1. orthorhombic In4Au2CaSr [Amm2]: DFT (r2SCAN) field gradient Vzz (Sr) 5.03 ×10²¹ V/m², field gradient's asymmetry (Sr) 0.62, quadrupole coupling size (Sr) 37.1 MHz, highest NQR line (Sr) 5.98 MHz, field gradient Vzz (Ca) 1.87 ×10²¹ V/m², field gradient's asymmetry (Ca) 0.75
2. triclinic C14H20CuN10O8 [P-1]: r2SCAN+rVV10 field gradient Vzz (Cu) -13.3 ×10²¹ V/m², field gradient's asymmetry (Cu) 0.01, quadrupole coupling size (Cu) 70.8 MHz, highest NQR line (Cu) 35.4 MHz
3. tetragonal Ru5VNb4 [P4/mmm]: DFT (r2SCAN) field gradient Vzz (V) 0.83 ×10²¹ V/m², field gradient's asymmetry (V) 0.00, quadrupole coupling size (V) 1.04 MHz, highest NQR line (V) 0.224 MHz
4. C6H18I6N2Pb [P21/c]: r2SCAN+rVV10 field gradient Vzz (N) 1.34 ×10²¹ V/m², field gradient's asymmetry (N) 0.36, quadrupole coupling size (N) 0.661 MHz, highest NQR line (N) 0.555 MHz, field gradient Vzz (Pb) -11.8 ×10²¹ V/m², field gradient's asymmetry (Pb) 0.48